Simulation summary

r²SCAN on HSE06 geometries gives Mn on La's site in hexagonal La2O3 [P-3m1] (charge -1, spin 5/2, about C3v symmetry, nucleus: La with 7 O at 2.37 to 2.82 Å, 3.91 Å from the atom with the most spin, mean of 6 alike) (remark: hardly checked against measurements for such a metal; the isotropic part lacks core polarization) an isotropic part of the ¹³⁹La hyperfine tensor of 0.51 MHz and an anisotropic HF constant b of ¹³⁹La (defined by A∥ = a + 2b) of 0.16 MHz. PBEsol on HSE06 geometries predicts that a F–La defect pair (F$_{O}$–La$_{Hf}$) in ordered Hf$_{0.5}$Zr$_{0.5}$O$_{2}$ [Pc] (polar orthorhombic phase, Hf and Zr in alternate (001) planes, charge +1, spin 1/2, on the O site with 1 Hf and 2 Zr at a mean 2.11 Å, about C1 symmetry, nucleus: La with 7 O at 2.29 to 2.98 Å and 1 F at 2.45 Å, part of the defect, 2.32 Å from the atom with the most spin) (remark: a lower, rearranged state exists; the isotropic part lacks core polarization) has an isotropic part of the ¹³⁹La hyperfine tensor of 61.9 MHz and an anisotropic HF constant b of ¹³⁹La (defined by A∥ = a + 2b) of 52.6 MHz. r²SCAN on HSE06 geometries gives a C–La defect pair (C$_{O}$–La$_{Al}$) in α-aluminum oxide [R$\bar{3}$c] (charge -1, spin 1/2, about C1 symmetry, nucleus: La with 7 O at 2.15 to 3.03 Å and 1 C at 2.32 Å, part of the defect, 2.32 Å from the atom with the most spin) (remark: the isotropic part lacks core polarization) an isotropic part of the ¹³⁹La hyperfine tensor of 603 MHz and an anisotropic HF constant b of ¹³⁹La (defined by A∥ = a + 2b) of 60.6 MHz. PBEsol on HSE06 geometries gives La on Zr's site next to La on Zr's site in ZrSiO4 [I41/amd] (charge +2, spin 2, about C2 symmetry, nucleus: La with 8 O at 2.30 to 2.73 Å, part of the defect, 4.85 Å from the atom with the most spin, mean of 2 alike) (remark: the defect's images may have set the spin's place; the isotropic part lacks core polarization) an isotropic part of the ¹³⁹La hyperfine tensor of 0.91 MHz and an anisotropic HF constant b of ¹³⁹La (defined by A∥ = a + 2b) of -4.51 MHz. DFT-HSE06 predicts that a F–La defect pair (F$_{O}$–La$_{Hf}$) in hafnia [Pca2$_{1}$] (charge -1, spin 1/2, on the O site with 3 Hf at a mean 2.10 Å, about C1 symmetry, nucleus: La with 7 O at 2.20 to 2.77 Å and 1 F at 2.47 Å, part of the defect, 3.82 Å from the atom with the most spin) (remark: hardly checked against measurements for such a metal; this charge is never the stable one; the electron may be partly the host's own; the isotropic part lacks core polarization) has an isotropic part of the ¹³⁹La hyperfine tensor of 2.75 MHz and an anisotropic HF constant b of ¹³⁹La (defined by A∥ = a + 2b) of 0.80 MHz. DFT-HSE06 predicts that a La–P defect pair (La$_{Hf}$–P$_{Si}$) in hafnon (hafnium silicate) (charge +1, spin 1/2, about C2v symmetry, nucleus: La with 8 O at 2.29 to 2.49 Å, part of the defect, 2.43 Å from the atom with the most spin) (remark: the isotropic part lacks core polarization) has an isotropic part of the ¹³⁹La hyperfine tensor of -73.2 MHz and an anisotropic HF constant b of ¹³⁹La (defined by A∥ = a + 2b) of 104 MHz.